formula & symmetry & system & method & remark & result \\
\hline
magnesium sulphide & P6_3mc, no. 186 & uniaxial [1-100] strain of -0.5% & GGA-PBE & - & mean electron effective mass 0.26 electron masses \\
ordered Sn0.5Ge0.5Se & R3m, no. 160 & - & GGA-PBE & - & density 5.626 g/cm³; mean distance to the nearest neighbour 2.802 Å; lattice constant a 4.122 Å; lattice constant c 21.01 Å; mean distance from the Se site to its first shell of neighbours 2.884 Å \\
zinc-blende HfC & F-43m & +3% uniaxial strain along [001], other dimensions held & HSE06@PBE & - & theoretical band gap 1.00 eV \\
CuAu-ordered In0.5Ga0.5Sb & - & - & GGA-PBEsol & - & energy relative to the C222 structure -78.14 meV/atom \\
ordered PbHf0.5Zr0.5O3 & P4/mmm, no. 123 & 6 GPa & GGA-PBEsol & - & lattice constant a 4.081 Å; lattice constant c 8.165 Å; density 9.526 g/cm³; mean distance to the nearest neighbour 2.205 Å; shortest distance from Zr to its first shell of neighbours 2.041 Å; longest distance from Zr to its first shell of neighbours 2.054 Å \\
ordered ZnS0.25Te0.75 & Pmm2, no. 25 & - & SevenNet-l3i5 (machine-learned potential) & - & bulk modulus 49 GPa \\
Bi2TeI & R-3m, no. 166 & -2.4% equibiaxial strain in (0001) & PET-MAD-S 1.6+D3(BJ) (machine-learned potential) & - & volume 37.0 Å³ per atom \\
CuAsPCl & P3m1, no. 156 & - & PBE+D3(BJ) & doubtful: the gap is so narrow that the bands may be inverted & hole mass (harmonic mean over directions) 0.605 m_e \\
Cu7Al2Ga2 & P-6m2, no. 187 & uniaxial [1-100] strain of +1% & PET-MAD-S 1.6 (machine-learned potential) & - & volume 13.1 Å³ per atom \\
Mg5S4Se & I-4m2 & - & PBEsol+D3(BJ) & - & volume 23.1 Å³ per atom \\
wurtzite cadmium telluride & P6_3mc, no. 186 & - & GGA-PBE & - & energy relative to the zinc blende structure 4.31 meV/atom \\
NiWMo2 & Cmm2, no. 35 & uniaxial [100] strain of -0.8% & GGA-PBE & - & density of states within about 0.2 eV of the Fermi level 0.769 states/eV per atom; mean Fermi velocity 4.673 10⁵ m/s; energy relative to the unstrained cell 0.558 meV/atom; uniaxial stress, positive in tension -1.692 GPa \\
CuSe2 & Pa-3 & - & GGA-PBEsol & - & density of states within about 0.4 eV of the Fermi level 0.560 states/eV per atom \\
ZrWMo2N4 & P2/m, no. 10 & -2% equibiaxial strain in (010) & GGA-PBE & - & volume 10.4 Å³ per atom \\
CoAuCu2Sn4 & P2/m, no. 10 & -3% equibiaxial strain in (001) & GGA-PBEsol & - & lattice constant a 5.021 Å; lattice constant b 3.967 Å; lattice constant c 7.352 Å; density 9.729 g/cm³; mean distance to the nearest neighbour 2.562 Å; shortest distance from Au to its first shell of neighbours 2.510 Å \\
ordered Ge0.375Si0.625 & Amm2, no. 38 & +1.5% equibiaxial strain in (001) & r2SCAN meta-GGA & without LO-TO splitting & highest zone-center phonon frequency 476 cm⁻¹ \\